Simulation summary

compound, symmetry, case, functional, remark, result
BaIr, "R3̄m, #166", -, DFT-HSE06, -, formation energy -0.2 eV per atom
In3Al2P3Sb2, Imm2, -, DFT (LDA), -, volume 26 Å³ per atom
Sc₂O, "Fddd, #70", -, DFT (LDA), -, density of states within about 0.4 eV of the Fermi level 0.775 states/eV per atom
gamma'-MoC, -, -, SCAN+rVV10, -, volume 10 Å³ per atom
LaAuSb, "P6₃mc, #186", -, DFT-PBEsol, -, lowest optical phonon at the zone centre (negative if imaginary) 18.23 cm⁻¹
A15 V3Au, Pm-3n, "+2.4% biaxial strain in the (001) plane, other dimensions held", r2SCAN+SOC, -, "energy relative to the unstrained cell 24.05 meV/atom; mean in-plane stress, positive in tension 10.67 GPa"
Ru₂AlNi, "Pmm2, #25", -, DFT (LDA), doubtful: it includes the strain energy of another functional's geometry, formation energy -0.2 eV per atom
MgCa₂F₆, "P3̄1m, #162", -1.5% strain applied along the [0001] axis, DFT-HSE06, -, calculated smallest direct gap 9.008 eV
Cd2ScGe, P4/mmm, -, MS0, doubtful, mean Fermi velocity 7.605 10⁵ m/s
Lu3ScB8, P6/mmm, +1% biaxial strain in the (11-20) plane, DFT-HSE06, -, volume 11 Å³ per atom
Sc₃GeTe₂, "P3̄m1, #164", constrained to the Y₃GeTe₂ lattice, DFT-r2SCAN, -, mean distance to the nearest neighbour 2.942 Å; mean distance from the Sc site to its 6 nearest neighbours 3.060 Å
Al₄PAs₃, "Pmm2, #25", -, DFT-r2SCAN, -, formation energy -0.7 eV per atom
Zn₂SnGeN₄, "I4̄, #82", +0.5% strain applied along the [001] axis, DFT-HSE06, -, calculated band gap 2.0 eV
PtRhCu₁₀, "C2/m, #12", -, N12, -, formation energy 0.0 eV per atom
Ni₄ZnCuAl₂, "Cmmm, #65", -, DFT-r2SCAN, -, bulk modulus 180 GPa
Cd₃SbBr₃, "Pm, #6", -, DFT-HSE06, -, formation energy -0.7 eV per atom